When PtY5Te4 (No. 139) is calculated with DFT-PBEsol (remark: without LO-TO splitting), the highest Γ-point phonon frequency is 182 cm⁻¹. When CoAgRb2Cl6 (No. 164) is calculated with TM (remark: doubtful), the directionally averaged hole effective mass (harmonic mean) is 3.236 m₀. We ran hybrid DFT (HSE06) on an Al-for-B substitution in RuB2 (No. 59) (1 in 16) (remark: doubtful: it includes the strain energy of another functional's geometry) and found that its ΔE_sub is 1.98 eV. We ran r2SCAN+rVV10 on a Li-for-Cu substitution in CuCo7Nb3Ti (No. 160) (1 in 4) and found that its ΔE_sub is 0.82 eV. We ran hybrid DFT (HSE06) on Zn4Cd2S2TeSe3 (No. 5) and found that its ρ_calc is 5.702 g/cm³, its mean distance to the closest neighbouring atom is 2.511 Å, its length of lattice vector a is 8.066 Å, its lattice constant b is 18.83 Å, its c-axis length is 4.031 Å and its angle β between the conventional lattice vectors a and c is 119.5 degrees. We ran DFT (LDA) on Hg2Ca3As4 (No. 12) (remark: doubtful: it includes the strain energy of another functional's geometry) and found that its ΔHf is -0.78 eV/atom. We ran DFT (r2SCAN) on a neutral Ca vacancy (next to 2 Ca and 6 In) in In3Ca4 (No. 148) (28-atom cell) and found that its average nearest-neighbor outward relaxation at the defect site is -0.385 Å and its largest host-atom relaxation distance is 0.465 Å. When a two-dimensional (2D) nanosheet of LaFAt2 (No. 160) (1 layer) is calculated with PET-MAD-S 1.6+D3(BJ) (machine-learned potential), the cleavage energy is 0.29 J/m2. We ran MS0 on V2Sr2BaO8 (No. 160) and found that its directionally averaged hole effective mass (harmonic mean) is 2.425 m₀. We ran PET-OMAD-S (machine-learned potential) on InAlBi2 (I-42d) and found that its K0 is 39 GPa. When an AcNaPo2(11-20) slab (No. 166) (12.0 Å film) is calculated with HSEsol, the valence band maximum below the vacuum level is 4.52 eV. We ran SevenNet-0 (machine-learned potential) on Au4Cd2Mg2Ba3 (No. 44) and found that its ΔHf is -0.60 eV/atom. We ran hybrid DFT (HSE06) on Fe substituting for Mg in MgLa2N2 (I4/mmm) (1 in 5) and found that its average DOS within approximately ±0.4 eV of the Fermi level is 0.244 states/eV per atom, its spin polarization P close to the Fermi level is -2.70 %, its net spin magnetisation per cell is 2.907 μ_B and its largest single-site spin moment (m_max) is 2.894 μ_B. We ran DFT (r2SCAN) on BiLa4AsSe2 (No. 10) and found that its average DOS within approximately ±0.4 eV of the Fermi level is 0.435 states/eV per atom. We ran hybrid DFT (HSE06) on HfRuNiZn (Pmmm) and found that its average DOS within approximately ±0.4 eV of the Fermi level is 0.182 states/eV per atom. We ran PBEsol+D3(BJ) on a CaC4O4(110) slab (No. 141) (4.9 Å film) and found that its theoretical bandgap energy is 3.62 eV. When an Au-for-Pt substitution (site 2 of 3) in Ga3NiPt4Y2 (No. 21) (1 in 12) is calculated with DFT-PBEsol, the average DOS within approximately ±0.4 eV of the Fermi level is 0.548 states/eV per atom. We ran optPBE-vdW on a Co2CaSb2(100) slab (No. 139) (8.5 Å film) and found that its average DOS within approximately ±0.2 eV of the Fermi level is 0.863 states/eV per atom, its spin polarization P close to the Fermi level is -33.06 % and its largest single-site spin moment (m_max) is 1.265 μ_B. We ran DFT (r2SCAN) on the (100) surface of CuNb2O6 (P-1) (7.3 Å film) (remark: not the ground state) and found that its surface energy per unit area is 0.75 J/m2. We ran DFT-PBEsol on a neutral S vacancy (next to 1 Hf and 2 V) in a sheet of VHf2S4Te2 (27-atom cell) and found that its average DOS within approximately ±0.4 eV of the Fermi level is 0.449 states/eV per atom, its spin polarization P close to the Fermi level is 15.14 %, its net spin magnetisation per cell is 5.096 μ_B and its largest single-site spin moment (m_max) is 1.322 μ_B. When Al3Rh3IrCo2Ti3 (No. 44) is calculated with hybrid DFT (HSE06), the average DOS within approximately ±0.4 eV of the Fermi level is 0.243 states/eV per atom and the mixing enthalpy with respect to I-4m2 TiIrRhAl and I-4m2 TiCoRhAl is 132.0 meV per atom. We ran BEEF-vdW on Sc substituting for Y (next to 12 Ni and 4 Y) in Y3Ni8Ag (R3m) (1 in 9) and found that its average DOS within approximately ±0.4 eV of the Fermi level is 0.851 states/eV per atom. When Al4GaPAs4 (No. 44) is calculated with DFT-PBEsol, the polycrystalline P-wave velocity is 5.853 km/s, the shear sound speed (polycrystalline) is 3.312 km/s and the Debye temperature from elastic wave velocities is 389.7 K. We ran DFT-PBEsol on KNi2TeSe (Cmcm) and found that its volume is 21.1 Å^3/atom. When a RhAsP(001) slab (No. 4) (13.7 Å film) is calculated with rev-vdW-DF2, the WF is 5.15 eV. We ran DFT (r2SCAN) on an In3Ir(110) slab (No. 62) (13.9 Å film) and found that its WF is 4.25 eV. We ran r2SCAN+rVV10 on FeCoPI (Pmm2) and found that its volume is 18.6 Å^3/atom. We ran DFT (LDA) on Pb5SSe3Te (No. 8) (remark: doubtful: it includes the strain energy of another functional's geometry) and found that its ΔHf is -0.50 eV/atom. We ran DFT (LDA) on a neutral Tl antisite on the Te site in Tl5Te2Br (No. 140) (32-atom cell, from the pure elements) (remark: doubtful: it includes the strain energy of another functional's geometry) and found that its formation energy is 2.05 eV. We ran DFT (r2SCAN) on Ta substituting for Nb in HfNb2Mo3 (P4/mmm) (1 in 8) and found that its average DOS within approximately ±0.4 eV of the Fermi level is 1.018 states/eV per atom. When a Sn-for-Pb substitution (site 2 of 4) in Pb4Mg3S3Se4 (No. 160) (25% Sn) is calculated with DFT (LDA), the theoretical largest Eg near the Fermi energy is 0.205 eV and the theoretical HOMO-LUMO gap is 0.205 eV. We ran MVS on a Zn-for-Ti substitution in ilmenite-type TiMgO3 (1 in 8) and found that its net spin magnetisation per cell is 2 μ_B and its largest single-site spin moment (m_max) is 0.292 μ_B.